A15 Mo3Al in Pm-3n by PBEsol + Boltzmann transport (remark: the same calculation in r2SCAN missed its lab check) → electron mean free path at 295 K, as ρλ over the phonon-limited resistivity 7.69 nm, current-weighted electron mean free path at 295 K 8.20 nm
aluminum nitride in P63mc, H_i at a perfect screw dislocation on the basal plane, Burgers vector 1/3⟨11-20⟩, line along ⟨11-20⟩, core structure: shuffle set, in the middle of a six-membered ring, one defect per 12.4 Å of line by DFT (r2SCAN) (remark: this method missed its lab check in Si) → binding energy to the dislocation (positive if they attract, charge +1) 1.20 eV, binding energy to the dislocation (positive if they attract, charge 0) 1.44 eV, binding energy to the dislocation (positive if they attract, charge -1) 0.30 eV
YPd2Si2 in I4/mmm, at the r2SCAN equilibrium geometry by r²SCAN+SOC + Boltzmann transport with a constant mean free path (remark: the same calculation in r2SCAN missed its lab check) → apparent carrier density from the size of the mean Hall coefficient at 295 K 12.0 ×10²² cm⁻³, Hall mobility at 295 K per nm of mean free path 0.458 cm²/(V s)
InGaZnO4 quenched into the amorphous state at 3 K ps⁻¹, In atom (neighbours O at 2.13, 2.16, 2.16, 2.17, 2.25 and 2.27 Å; nearest metal Zn at 3.00 Å; 2.47 Å from the defect) at interstitial H (charge +1; as a hydroxyl; nearest metals Zn at 2.3 Å, Ga at 2.4 Å, In at 2.5 Å, In at 2.8 Å and Zn at 3.0 Å) by DFT (r2SCAN) (remark: such values missed their lab check, which had only other elements; a learned potential made the glass; includes a lasting rearrangement of the glass) → quadrupole coupling C_Q of ¹¹⁵In -139 MHz, field-gradient asymmetry η 0.52